Computed values

| crystal | symmetry | case | method | calculated VBM–CBM gap [eV] |
|---|---|---|---|---|
| V₄MoAl | P4/mmm, tetragonal | at 2 GPa | hybrid DFT (HSE06) | 0.00 |
| La2NbAsO8 | I-4m2 | -1% biaxial strain in the (100) plane | AM05 | 4.42 |
| B₂ClBr₅ | Pm, monoclinic | at 2 GPa | HSE06+D3 | 4.72 |
| Rb₂K₃LiO₂Te | Pmm2, orthorhombic | - | hybrid DFT (HSE06) | 2.09 |
| Li2GaScO4 | P2/m | - | DD-PBE0 | 6.59 |
| Rb2ZrCl6 | R-3 | - | r²SCAN+D3(BJ) | 3.97 |
| NaLi₂Nb₃O₆ | Cm, monoclinic | - | evGW@r²SCAN | 2.63 |
| ZrNbWPd | Immm, orthorhombic | - | HSEsol | 0.00 |
| Cs2AuH | R-3m | - | DFT (PBEsol) | 1.66 |
| Al₂TeSe₄ | I4/m, tetragonal | - | DD-r²SCANH | 2.34 |
| SnPtTe₄ | P2/m, monoclinic | - | hybrid DFT (HSE06) | 0.00 |
| TaRh₂ | Cmcm, orthorhombic | (010) biaxial strain, ε_∥ = -3.6%, ε_⊥ = 0 | HISS | 0.00 |